DFT results

- SrHAsO$_4$·H$_2$O [Pbca, No. 61]: r²SCAN enthalpy of formation -1.73 eV per atom
- ScTi2VO6 [P1]: r2SCAN+U enthalpy of formation -3.20 eV per atom
- BeYb$_2$Si$_2$O$_7$ [P$\bar{4}$2$_1$m, No. 113]: r²SCAN enthalpy of formation -3.16 eV per atom
- YLa$_5$ [P4/mmm, No. 123]: r²SCAN enthalpy of formation -0.01 eV per atom
- Cd2(PO4)(OH) [P-1]: r²SCAN enthalpy of formation -1.80 eV per atom
- Cd2Zn2SF6 [Fd-3m]: r²SCAN enthalpy of formation -2.20 eV per atom
- Al$_4$Pd$_4$Ba$_3$ [Immm, No. 71]: r²SCAN enthalpy of formation -0.60 eV per atom
- Rh$_2$MgP [Pnma, No. 62]: r²SCAN enthalpy of formation -0.79 eV per atom
- C$_9$H$_{12}$N$_2$O$_5$ [P2$_1$, No. 4]: r2SCAN+rVV10 enthalpy of formation -0.37 eV per atom
- C$_8$H$_{12}$FeN$_2$O$_4$S [Pmc2$_1$, No. 26]: r2SCAN+rVV10 enthalpy of formation -0.42 eV per atom
- Cs2SiSeS2 [C2/m]: r2SCAN+rVV10 enthalpy of formation -1.30 eV per atom
- LaCe2MoN5 [I4/mcm]: r²SCAN enthalpy of formation -1.42 eV per atom